Calculated properties

Formula  Symmetry  Case  Theory  Remark  Result
tetragonal La2Ir4InGa3  P-4m2  point defect Ru_Ir (site 1 of 3), 12.5% Ru  DFT (PBEsol)  -  density of states within about 0.4 eV of the Fermi energy 0.521 states/eV per atom
trigonal NbS  P3m1  point defect Na_Nb, 1 in 18  r2SCAN meta-GGA  -  substitution energy -0.26 eV
FeSi2  Cmce  Ta substituting for Fe (site 2 of 2), 1 in 16  r²SCANh  -  computed energy separation between the highest filled and lowest empty states 1.063 eV; M_tot per cell 1 μB; maximum local spin moment 1.375 μB
LaBiPbSnO6  R3  -  MACE-MPA-0 (machine-learned potential)  doubtful: the cell and its end members may not have kept one structure  mixing enthalpy with respect to R3 La2PbSnO6 and R3 Bi2PbSnO6 -5.609 meV atom⁻¹
TaTi2Si3  P2/m  -  HSE06 hybrid DFT  -  computed energy gap 0.00 eV
triclinic Cs2ThH2S4  P-1  -  DFT (PBEsol)  -  mean atomic volume 27.6 Å^3/atom
trigonal MgCdSSe  P3m1  point defect As_S (next to 3 Cd and 1 Mg), 1 in 8  r²SCAN+D4  doubtful: the moment doesn't fit the electron count, so bands are partly filled on this k-mesh  M_tot per cell 0.778 μB; maximum local spin moment 0.294 μB
rhombohedral Cs3Ag3As2  R-3m  -  DFT (PBEsol)  -  mean atomic volume 31.8 Å^3/atom